Simulation summary

The reaction O-SiMe2(NMe2)* + N2H4 → O-SiMe2(NHNH2)* + HNMe2 (co-reactant's ligand exchange; following O-H* + SiMe2(NMe2)2 → O-SiMe2(NMe2)* + HNMe2; the grafted Si is bonded to one O of the surface) on α-cristobalite SiO₂(101) with single silanols (one OH per surface Si) at 4.9 per nm² (surface cell area 1.63 nm²) was studied in HSE06-D3(BJ)//r²SCAN+rVV10 (remark: r2SCAN+rVV10 missed its lab check on barriers; a higher saddle may lie on the way), where its barrier height referenced to the adsorbed state equals 1.43 eV, its ETS relative to separated reactants equals 0.56 eV and its reverse barrier from the adsorbed products equals 0.71 eV. An O atom (bonded to 1 In, 1 Ga and 1 Zn at 1.86 to 2.09 Å) in low-density a-InGaZnO₄ model with ρ = 4.75 g·cm⁻³ (non-defective cell, melt-quench realization 8) was studied in r2SCAN (remark: such values missed their lab check; a learned potential made the glass), where its oxygen-17 quadrupolar coupling C_Q equals 5.12 MHz and its quadrupolar asymmetry equals 0.53. Within transition-state theory on rev-vdW-DF2//r²SCAN+rVV10 (no better than guessing on published processes), the initial uptake of bis(tert-butylimido)bis(dimethylamido)molybdenum after the inhibitor 3-hexyne (100 Pa; a full layer wherever it stays) on uncovered W(110) vs. NH₂/NH-terminated amorphous Si₃N₄ (4.3 and 4.3 per nm² respectively) (precursor pressure at the surface 10 Pa) (remark: this method missed its lab check on sticking probabilities; first steps on ideal surfaces, not a film's selectivity; one patch of a glass that a learned potential made; the limits are for a further step that takes 1 s or no time; the slab has a lower form; this approach missed its lab check on selectivity; uptake on W(110) is rough) is found to have a lower bound on log10(r_uptake on W(110) / r_uptake on Si₃N₄) at 150 °C of -46.8, a lower bound on log10(r_uptake on W(110) / r_uptake on Si₃N₄) at 250 °C of -40.7, a lower bound on log10(r_uptake on W(110) / r_uptake on Si₃N₄) at 350 °C of -36.5, an upper limit of log10(R_W(110)/R_Si₃N₄) for uptake at 150 °C of -43.5, an upper limit of log10(R_W(110)/R_Si₃N₄) for uptake at 250 °C of -35.5 and an upper limit of log10(R_W(110)/R_Si₃N₄) for uptake at 350 °C of -30.0. Within r²SCAN + T-matrix and Boltzmann transport, tantalum incorporated on the gallium sublattice (Ta(Ga)) in zinc-blende AsGa [No. 216] (charge state 0, 2 unpaired spins, defect concentration 1e20 cm⁻³, at 300 K in the relaxation time approximation) (remark: this method missed its lab check; leaves out scattering by the defect's spin or reorientation) is found to have a frequency below which phonons contribute 50% of κL of 1.6 THz and a cutoff phonon mean free path for 50% accumulation of κ_lat of 110 nm. Within transition-state theory on rev-vdW-DF2//r²SCAN+rVV10, the reaction F* + RuO4 → RuO4F* (bound by one of its O in the place of that F) on amorphous Al₂O₃ with 7.2 × 10¹⁴ F atoms/cm² (in-plane cell area 1.11 nm², pressure of the gas 10 Pa) (remark: this method missed its lab check on sticking probabilities; one patch of a glass that a learned potential made; the product can fall back, so it assumes a further step that takes 1 s; the slab has a lower form) is found to have a log10 of the net rate per site in s⁻¹ at 150 °C, for this reaction in the absence of competing ones of -14.0, a log10 of the net rate per site in s⁻¹ at 250 °C, for this reaction in the absence of competing ones of -13.8, a log10 of the net rate per site in s⁻¹ at 350 °C, for this reaction in the absence of competing ones of -13.6 and a log10 of the net rate per site in s⁻¹ at 450 °C, for this reaction in the absence of competing ones of -13.5. An O atom (neighbours Ga at 1.83 Å (which has 4 O), Ga at 2.02 Å (5 O), In at 2.29 Å (5 O), In at 2.49 Å (5 O); 2.78 Å from the defect) at an O vacancy holding two H (charge 0; as two H on metals; the missing O was bonded to 3 In; nearest metals In at 2.1 Å, In at 2.1 Å, In at 2.1 Å, Ga at 3.2 Å and Zn at 3.7 Å) in non-crystalline In–Ga–Zn oxide with [In]:[Ga]:[Zn] = 1:2:1 was studied in r2SCAN (remark: such values missed their lab check; a learned potential made the glass), where its oxygen-17 quadrupolar coupling C_Q equals -2.96 MHz and its quadrupolar asymmetry equals 0.12. SiMe2Cl2 adsorbed on bare NiSi(010), in the setting Pnma, whose b is the shortest axis (adsorbed as the whole molecule, 0.89 per square nanometre) was studied in vdW-DF2 (remark: not checked against measurements; the thin slab distorts; the surface is metastable, as it has a lower form; at best metastable, as a reacted form is lower in r2SCAN+rVV10), where its adsorption energy, negative when adsorption is favourable equals -0.40 eV. Within HSE06, a near-interface hydrogen interstitial in SiO₂/4H-SiC(11̄00) (within amorphous SiO₂, 5.6 Å off interface 2, attached to 1 O in charge state q = +1, to 1 Si in charge state q = -1) (remark: one site in one model; the H stays a proton, with its electrons on the stack's own atoms; this method missed its lab check) is found to have an isotropic Si-29 hyperfine coupling constant of the atom with the largest spin density, charge state 0 of -1306.2 MHz.